First-principles data

With scalar-relativistic r2SCAN, we obtain for an isolated pair of neutral Pd and Hf atoms (lowest electronic state found, relative to the separate atoms) (remark: not checked against measurements; lacks spin-orbit coupling, which matters here) an energy relative to the separated atoms at R = 1.8 Å of 0.261 eV, an energy relative to the separated atoms at R = 2 Å of -2.690 eV and an energy relative to the separated atoms at R = 2.2 Å of -3.501 eV.
With scalar-relativistic Hartree-Fock, we obtain for an isolated neutral Be–Ir atom pair (lowest-energy state found, with respect to the isolated atoms) (remark: not checked against measurements; lacks spin-orbit coupling, which matters here) an energy relative to the separated atoms at R = 0.7 Å of 162.3 eV, an energy relative to the separated atoms at R = 0.8 Å of 97.33 eV, an energy relative to the separated atoms at R = 0.9 Å of 59.37 eV, an energy relative to the separated atoms at R = 1 Å of 36.94 eV, an energy relative to the separated atoms at R = 1.1 Å of 23.46 eV and an energy relative to the separated atoms at R = 1.2 Å of 14.86 eV.
Calculations on an isolated pair of neutral Ne and Al atoms (lowest electronic state found, relative to the separate atoms) with scalar-relativistic PBE0 (remark: not checked against measurements) yield an energy relative to the separated atoms at R = 0.9 Å of 51.85 eV, an energy relative to the separated atoms at R = 1 Å of 30.92 eV, an energy relative to the separated atoms at R = 1.1 Å of 18.80 eV, an energy relative to the separated atoms at R = 1.2 Å of 11.71 eV, an energy relative to the separated atoms at R = 1.3 Å of 7.523 eV and an energy relative to the separated atoms at R = 1.4 Å of 4.997 eV.
Calculations on an isolated neutral Se–Ta atom pair (lowest-energy state found, with respect to the isolated atoms) with scalar-relativistic PBE0 (remark: not checked against measurements) yield an energy relative to the separated atoms at R = 0.8 Å of 499.0 eV and an energy relative to the separated atoms at R = 0.9 Å of 306.6 eV.
Calculations on an isolated pair of neutral Cs and La atoms (lowest electronic state found, relative to the separate atoms) with scalar-relativistic r2SCAN (remark: not checked against measurements; r2SCAN's free La atom has a configuration that isn't the lowest in CCSD(T)) yield an energy relative to the separated atoms at R = 1.2 Å of 171.0 eV, an energy relative to the separated atoms at R = 1.3 Å of 123.6 eV, an energy relative to the separated atoms at R = 1.4 Å of 89.71 eV, an energy relative to the separated atoms at R = 1.5 Å of 64.67 eV, an energy relative to the separated atoms at R = 1.6 Å of 46.30 eV and an energy relative to the separated atoms at R = 1.8 Å of 23.59 eV.
With scalar-relativistic LDA, we obtain for an isolated pair of neutral Be and Sr atoms (lowest electronic state found, relative to the separate atoms) (remark: not checked against measurements) an energy relative to the separated atoms at R = 0.1 Å of 10491.1 eV, an energy relative to the separated atoms at R = 0.125 Å of 7251.7 eV, an energy relative to the separated atoms at R = 0.15 Å of 5239.7 eV, an energy relative to the separated atoms at R = 0.2 Å of 3024.3 eV, an energy relative to the separated atoms at R = 0.25 Å of 1943.0 eV and an energy relative to the separated atoms at R = 0.3 Å of 1342.5 eV.
With scalar-relativistic r2SCAN, we obtain for an isolated pair of neutral Ba and W atoms (lowest electronic state found, relative to the separate atoms) (remark: not checked against measurements) an energy relative to the separated atoms at R = 0.4 Å of 8688.4 eV, an energy relative to the separated atoms at R = 0.45 Å of 6010.8 eV, an energy relative to the separated atoms at R = 0.5 Å of 4308.0 eV, an energy relative to the separated atoms at R = 0.6 Å of 2370.1 eV, an energy relative to the separated atoms at R = 0.7 Å of 1359.8 eV and an energy relative to the separated atoms at R = 0.8 Å of 806.8 eV.
With scalar-relativistic PBE0, we obtain for an isolated neutral Zr–Nb atom pair (lowest-energy state found, with respect to the isolated atoms) (remark: not checked against measurements) an energy relative to the separated atoms at R = 0.3 Å of 9988.5 eV, an energy relative to the separated atoms at R = 0.35 Å of 6723.1 eV, an energy relative to the separated atoms at R = 0.4 Å of 4778.5 eV, an energy relative to the separated atoms at R = 0.45 Å of 3391.6 eV, an energy relative to the separated atoms at R = 0.5 Å of 2422.5 eV and an energy relative to the separated atoms at R = 0.6 Å of 1340.5 eV.